Within r²SCAN+rVV10, the reaction [C5H14NSi]* + Al(iBu)3 → iBu* + [C5H14NSi]Al(iBu)2* (Al(iBu)3 = triisobutylaluminium) at a full inhibitor layer of (dimethylamino)trimethylsilane (bound by SiMe3(NMe2) → SiC5H14N* + ½ H2; 2.0 per nm²) on clean W(110) (1.48 nm² cell) is found to have an Al–N distance of the forming or breaking bond in the activated complex of 1.98 Å, an Al–C distance of the forming or breaking bond in the activated complex of 2.87 Å and a C–W distance of the forming or breaking bond in the activated complex of 2.68 Å.
The reaction [C6H6N]* + AlCl3 → Cl* + [C6H6N]AlCl2 at a full inhibitor layer of aniline (bound by aniline → C6H6N* + ½ H2; 5.4 per nm²), less one molecule per cell, on clean Cu(111) (1.48 nm² cell) was studied in r²SCAN+rVV10, where its Al–N distance of the forming or breaking bond in the activated complex equals 2.97 Å, its Al–Cl distance of the forming or breaking bond in the activated complex equals 2.17 Å and its Cl–Cu distance of the forming or breaking bond in the activated complex equals 2.43 Å.